DFT results

Cs2Na2Tc2O3(PO4)2 (R32) was studied in HSE06 hybrid DFT, where its formation enthalpy equals -2.04 eV atom⁻¹.
Mo4CrMnFe2Pt8 (P4/mmm) was studied in r2SCAN meta-GGA, where its density equals 15.26 g cm⁻³, its formation energy ΔEcp relative to the most competing phases equals 25 meV per atom, its E_coh per atom equals 5.64 eV atom⁻¹ and its total density of states (TDOS) at EF equals 0.58 per eV per atom.
Pr8Ru4O19 (P-4) was studied in r2SCAN meta-GGA, where its bulk elastic modulus equals 129 GPa.
Au3Ru2Mo3O15 (P3) was studied in r2SCAN meta-GGA, where its formation enthalpy equals -1.33 eV atom⁻¹.
Mn5Fe2S8 (Cm) was studied in r2SCAN meta-GGA, where its formation enthalpy equals -0.90 eV atom⁻¹.
LaGa3O3 (Pc) was studied in r2SCAN meta-GGA, where its V/N equals 14.1 Å^3/atom.
Ag3RuCl6 (P2/m) was studied in r2SCAN+rVV10 (remark: the magnetic order is undecided), where its magnetization M equals 0.09 μ_B/atom.
Ti4Mn2AlC5 (P63/mmc) was studied in r2SCAN meta-GGA, where its largest site-resolved magnetic moment equals 2.13 μ_B, its saturation magnetisation μ_0M_s equals 0.00 T, its abs((N_↑ − N_↓)/(N_↑ + N_↓)) at EF equals 0.00 % and its energetic preference for ferromagnetism over the lowest-lying alternative ordering equals -34 meV per magnetic atom.
Within r2SCAN meta-GGA, ordered In0.125Ga0.875As (3 1 1) (F-43m) is found to have a surface energy γ of 0.84 J/m^2.
Ag2HgGeTe4 (I-42m) was studied in r2SCAN+rVV10, where its V/N equals 31.6 Å^3/atom.
Mo3ReO12 (P1) was studied in r2SCAN+U, Reuss's bound at 300 K, where its KR (300 K, r2SCAN+U) equals 31.4 GPa.
The (1 0 1) face of K4PbO3(O2) (P-1) was studied in r2SCAN meta-GGA, where its surface energy γ equals 0.33 J/m^2.
Within r2SCAN+rVV10, V3PdSb3 (Cm) is found to have a largest site-resolved magnetic moment of 2.20 μ_B, a saturation magnetisation μ_0M_s of 0.00 T, an abs((N_↑ − N_↓)/(N_↑ + N_↓)) at EF of 0.00 % and an energetic preference for ferromagnetism over the lowest-lying alternative ordering of -146.2 meV per magnetic atom.
Within r2SCAN meta-GGA, K3BN2 (P21/c) (no spin) is found to have a computed E_gap of 2.10 eV.
Within r2SCAN+rVV10, LaBi2ScO6 (P21) is found to have a magnetization M of 0.00 μ_B/atom.
Within r2SCAN+rVV10, Bi2PdHfO6 (Pc) is found to have a density of 9.41 g cm⁻³, a formation energy ΔEcp relative to the most competing phases of 53 meV per atom and an E_coh per atom of 5.24 eV atom⁻¹.
Within r2SCAN meta-GGA, Cu2HfO4 (P-1) is found to have a computed E_gap of 0.67 eV.
Within r2SCAN meta-GGA, SmMo2Fe10 (Immm) is found to have a shear modulus G of 73 GPa and an elastic modulus of 189 GPa.
Within r2SCAN meta-GGA, Y3VPd12 (1 0 0) (Im-3m) is found to have a surface energy γ of 1.71 J/m^2.
Within r2SCAN+U, CuScGaO4 (R3m) (remark: the magnetic order is undecided) is found to have a magnetization M of 0.14 μ_B/atom.
Within r2SCAN+U, Nb2VO4 (C2/m) (remark: the magnetic order is undecided) is found to have a magnetization M of 0.29 μ_B/atom.
Within r2SCAN meta-GGA, ZrMn3Sb8 (R-3) is found to have a largest site-resolved magnetic moment of 3.66 μ_B, a saturation magnetisation μ_0M_s of 0.35 T, an abs((N_↑ − N_↓)/(N_↑ + N_↓)) at EF of 26 % and an energetic preference for ferromagnetism over the lowest-lying alternative ordering of 9 meV per magnetic atom.
Within r2SCAN meta-GGA, Mn7Ir2Ga (I41/amd) is found to have a bulk elastic modulus of 115 GPa.
Ba4Bi2Te (I-42d) was studied in r2SCAN meta-GGA, where its magnetization M equals 0.00 μ_B/atom.
Within r2SCAN meta-GGA, Mn5Fe3C4 (1 0 1) (Amm2) is found to have a surface energy γ of 2.37 J/m^2.
chalcopyrite MgGeSb2 was studied in r2SCAN+rVV10, where its V/N equals 31.0 Å^3/atom.
Within r2SCAN+U, BaV6O16 (P-1) is found to have a formation enthalpy of -2.43 eV atom⁻¹.
In the lab, AlPO4 (phase not stated) shows a density of 2.56 g/cm³ (296 K). Within r2SCAN meta-GGA, AlPO4 (Cc) is found to have a density of 2.15 g cm⁻³, a formation energy ΔEcp relative to the most competing phases of 202 meV per atom and an E_coh per atom of 5.71 eV atom⁻¹.
AcS2 (Pnma) was studied in derived from DFT (r2SCAN), where its r2SCAN mean-field band gap underlying one-shot GW equals 1.30 eV.
Cu2Zn2O3 (Pc) was studied in r2SCAN meta-GGA, where its density equals 6.02 g cm⁻³, its formation energy ΔEcp relative to the most competing phases equals 49 meV per atom, its E_coh per atom equals 3.86 eV atom⁻¹ and its total density of states (TDOS) at EF equals 0.02 per eV per atom.
Within HSE06 hybrid DFT, CrO2 (Pmmn) is found to have a computed E_gap of 1.01 eV.
Within r2SCAN+rVV10, MgBe2WN4 (I-42m) is found to have a density of 5.77 g cm⁻³, a formation energy ΔEcp relative to the most competing phases of 144 meV per atom and an E_coh per atom of 5.60 eV atom⁻¹.